Compound, System, Functional, Remark, E_elec(products) − E_elec(reactants) [eV], "Gibbs reaction energy at 200 °C, all gases at 1 bar each [eV]", "Gibbs reaction energy at 300 °C, all gases at 1 bar each [eV]", "Gibbs reaction energy at 400 °C, all gases at 1 bar each [eV]"
overall reaction Mo(C₆H₆)₂ (g) + 6H₂ (g) → Mo (s) + 6C₂H₄ (g), -, optB88-vdW//rev-vdW-DF2, "this method missed its lab check, putting depositions too far uphill", -0.26, 0.01, -0.10, -0.19
the reaction Ru(CH2CHCHCH2)(PhEt)(g) + 2 N2H4(g) → Ru(s) + PhEt(g) + 4 HCN(g) + 5 H2(g), PhEt: ethylbenzene, RPBE//rev-vdW-DF2, "this method missed its lab check, putting depositions too far uphill", 2.64, -3.45, -4.45, -5.45